Formula, Space group, System, Method, Theoretical energy band gap [eV]
triclinic Cu₄Cd₂SiGeSe₄Te₄, No. 1, -, vdW-DF3-opt2, 0.00
(112̄0) rhombohedral Ag₂Cu₅ surface, No. 166, slab thickness = 6.7 Å, hybrid DFT (HSE06), 0.00
Ca3Au9Sn2, C2/m, "(010) surface, 10.4 Å film", hybrid DFT (HSE06), 0.00
(010) orthorhombic beryllium silicon nitride surface, -, slab thickness = 14.4 Å, hybrid DFT (HSE06), 4.86